Computed values

When CuCNS (space group P63mc) (+2.25% shear strain between [0001] and [11-20]) is calculated with DFT-PBEsol, the hole mass (harmonic mean over directions) is 0.719 m_e, the energy relative to the unstrained cell is 0.231 meV/atom and the shear stress is 0.203 GPa.
We ran DFT (LDA) on monoclinic C₈H₁₈N₂Te₄ (space group C2/m, monoclinic) ((100) in-plane biaxial strain of +1.5%) and found that its hole mass (harmonic mean over directions) is 1.107 m_e.
When BeHg2SSe2 (space group Cmc21) is calculated with DFT-PBEsol, the hole mass (harmonic mean over directions) is 0.120 m_e, the shear modulus (Hill average) is 23.04 GPa, the Young's modulus (Hill average) is 61.59 GPa, the Poisson's ratio (Hill average) is 0.337 and the longitudinal speed of sound in a polycrystal is 3.590 km/s.
We ran AM05 on CsLiHgTe2 (space group I-4m2) and found that its hole mass (harmonic mean over directions) is 0.337 m_e, its shear modulus (Hill average) is 11.84 GPa, its Young's modulus (Hill average) is 29.85 GPa, its elastic constant C11 is 46.32 GPa and its elastic constant C12 is 5.67 GPa.
We ran SCAN+rVV10 on cubic Cs₂PdF₆ (space group Fm3̄m, cubic) (using the Fr₂PdF₆ cell parameters) (remark: doubtful) and found that its hole mass (harmonic mean over directions) is 5.573 m_e.
When monoclinic Cu₂GaAlTe₂Se₂ (space group C2, monoclinic) is calculated with mBEEF, the hole mass (harmonic mean over directions) is 0.267 m_e.
When Ca3GeSe4 (space group P4/mmm) is calculated with GLLB-SC, the hole mass (harmonic mean over directions) is 0.204 m_e.
We ran r²SCAN+rVV10+SOC on triclinic SnPbCd₂Br₄I₄ (space group P1̄, triclinic) ((100) in-plane biaxial strain of +1.5%) and found that its hole mass (harmonic mean over directions) is 1.230 m_e.
When tetragonal CSe₂ (space group P4₂/mnm, tetragonal) (at a pressure of 1 GPa) is calculated with SOGGA (remark: doubtful), the hole mass (harmonic mean over directions) is 0.757 m_e.
We ran rVV10 on C10H12N2 (space group P21/c) (at 1.5 GPa) and found that its hole mass (harmonic mean over directions) is 1.669 m_e.
We ran r²SCAN+D3(BJ) on trigonal MoW₃S₇Te (space group P3m1, trigonal) and found that its hole mass (harmonic mean over directions) is 1.173 m_e.
When Ne (space group Im-3m) (+2% biaxial strain in the (001) plane) is calculated with r²SCAN+D3(BJ) (remark: doubtful: two programs disagree under rVV10), the hole mass (harmonic mean over directions) is 6.641 m_e.
We ran DFT-r2SCAN on rhombohedral K₂CdSnI₆ (space group R3, rhombohedral) (+2% biaxial strain parallel to (0001), zero out-of-plane strain) and found that its hole mass (harmonic mean over directions) is 0.821 m_e, its energy relative to the unstrained cell is 4.285 meV/atom and its mean in-plane stress, positive in tension is 0.807 GPa.
When SnGa4S7 (space group Pc) (+2% biaxial strain in the (001) plane) is calculated with DFT-PBEsol, the hole mass (harmonic mean over directions) is 1.489 m_e, the energy relative to the unstrained cell is 4.067 meV/atom and the mean in-plane stress, positive in tension is 1.452 GPa.
When monoclinic Cs₂KHS₂O₈ (space group C2/m, monoclinic) (using the Cs₂KHSe₂O₈ cell parameters) is calculated with DFT-r2SCAN (remark: doubtful), the hole mass (harmonic mean over directions) is 7.795 m_e.
We ran MGGAC on Rb2PdH6 (space group Fm-3m) (+0.5% biaxial strain in the (001) plane) (remark: doubtful) and found that its hole mass (harmonic mean over directions) is 4.493 m_e.
We ran LDA+U on monoclinic C₅FeO₅ (space group C2/c, monoclinic) (at a pressure of 1 GPa) (remark: doubtful) and found that its hole mass (harmonic mean over directions) is 5.188 m_e.
We ran WC on tetragonal Ag₂AlGaS₄ (space group I4̄2m, tetragonal) and found that its hole mass (harmonic mean over directions) is 0.416 m_e.
We ran rVV10 on monoclinic C₃H₉BrSn (space group P2₁/m, monoclinic) (remark: doubtful) and found that its hole mass (harmonic mean over directions) is 2.591 m_e.
When hexagonal MgSc₂SiO₆ (space group P6̄m2, hexagonal) is calculated with DFT-r2SCAN, the hole mass (harmonic mean over directions) is 2.048 m_e.
When orthorhombic Li₃CuI₄ (space group Amm2, orthorhombic) is calculated with r²SCAN+SOC, the hole mass (harmonic mean over directions) is 1.023 m_e.
When orthorhombic C₂H₄O₂ (space group Pna2₁, orthorhombic) is calculated with rVV10 (remark: doubtful), the hole mass (harmonic mean over directions) is 4.225 m_e.
When K2ScInO4 (space group P-6m2) (+2% biaxial strain in the (0001) plane) is calculated with DFT-r2SCAN (remark: doubtful), the hole mass (harmonic mean over directions) is 5.004 m_e.
We ran rVV10 on triclinic C₂₆H₁₈Se₂ (space group P1̄, triclinic) (remark: doubtful: the cell isn't fully relaxed) and found that its hole mass (harmonic mean over directions) is 3.861 m_e.
We ran PBEsol+D3(BJ) on ZnSnO3 (space group R32) and found that its hole mass (harmonic mean over directions) is 1.631 m_e, its shear modulus (Hill average) is 61.71 GPa, its Young's modulus (Hill average) is 165.4 GPa, its elastic constant C11 is 280.7 GPa and its elastic constant C12 is 156.8 GPa.
We ran DFT-PBEsol on orthorhombic BaSrHfS₄ (space group Cmcm, orthorhombic) (remark: doubtful) and found that its hole mass (harmonic mean over directions) is 0.761 m_e.
When orthorhombic CsNa₂P (space group Pmmn, orthorhombic) is calculated with SCAN+rVV10, the hole mass (harmonic mean over directions) is 1.299 m_e.
We ran mTASK on monoclinic TlSbF₄ (space group C2, monoclinic) (remark: doubtful) and found that its hole mass (harmonic mean over directions) is 1.979 m_e.
When trigonal BeCdHgSe₃ (space group P3m1, trigonal) (+1% biaxial strain parallel to (0001), zero out-of-plane strain) is calculated with DFT-r2SCAN, the hole mass (harmonic mean over directions) is 0.210 m_e, the energy relative to the unstrained cell is 1.554 meV/atom and the mean in-plane stress, positive in tension is 1.097 GPa.
When monoclinic Si₃TeO₈ (space group C2, monoclinic) is calculated with DFT-PBEsol (remark: doubtful), the hole mass (harmonic mean over directions) is 2.835 m_e.
When orthorhombic Ga₄AlAsP₄ (space group Imm2, orthorhombic) (+4.5% shear, axes [100] and [010]) is calculated with DFT-PBEsol, the hole mass (harmonic mean over directions) is 0.210 m_e, the energy relative to the unstrained cell is 4.530 meV/atom and the shear stress is 1.558 GPa.
We ran HSE06+D3 on monoclinic C₄H₂N₄S₄ (space group C2/c, monoclinic) (at a pressure of 6 GPa) (remark: doubtful) and found that its hole mass (harmonic mean over directions) is 2.443 m_e.